Calculated properties

formula; symmetry; case; theory; remark; result
NaZnI3; C2/m; -; GW (G0W0@r2SCAN); -; "onset of strong absorption (10 per μm) 4.925 eV; reflectance at 589 nm 10.80 %; refractive index at 589 nm 1.979; extinction coefficient at 589 nm 0.000; refractive index at 193 nm 2.457; extinction coefficient at 193 nm 0.682"
Sr3As2; Fdd2; -; DFT (r2SCAN); without LO-TO splitting; top optical phonon 172 cm-1
orthorhombic In4PAsSb2; No. 39; 1 GPa; hybrid DFT (HSE06); -; calculated smallest direct gap 0.439 eV
In2Si2O7; C2/m; +1% uniaxial strain along [001]; HSE06@PBE; -; calculated smallest direct gap 4.692 eV
monoclinic PtPd4Se; No. 12; -; DFT (PBEsol); -; energy of formation -0.07 eV/atom
triclinic Cu2MgSiSSe3; No. 1; P1-type order, 50% pairs of dissimilar atoms; hybrid DFT (HSE06); -; energy of formation -0.71 eV/atom
Ba2Sr2SnS5; P1; P1 order with 44% unlike pairs; DFT-LDA; doubtful: it includes the strain energy of another functional's geometry; energy relative to the Cm order -8.194 meV/atom
Mo2IrO6; P-3m1; at 7.5 GPa; DFT-LDA; not the ground state; "density of states within about 0.2 eV of the Fermi level 0.455 states/eV per atom; spin polarisation near the Fermi level -46.43 %; largest spin moment on one atom 1.541 μB"
tetragonal Au4In2SbAs; No. 139; -; DFT-LDA; doubtful; density of states within about 0.2 eV of the Fermi level 0.446 states/eV per atom
MgPt2; Fd-3m; -; EAM (force field); -; bulk modulus 165 GPa
trigonal Ti2Si2MoC5; No. 156; -; WC; -; density of states within about 0.2 eV of the Fermi level 0.380 states/eV per atom
tetragonal Ag8Ta; No. 139; -1.6% (001) biaxial strain; hybrid DFT (HSE06); -; calculated band gap 0.00 eV
orthorhombic SnHf3; No. 63; -; BEEF-vdW; -; volume 21.8 Å³/atom
tetragonal Pb3PdSr; No. 107; -; PBEsol+DMFT; -; calculated band gap 0.00 eV
tetragonal Bi2CaS4; No. 97; in the unit cell of CaIn2S4; hybrid DFT (HSE06); -; calculated band gap 0.00 eV
hexagonal ZrCuLa3S7; No. 173; -; optPBE-vdW; -; calculated band gap 1.95 eV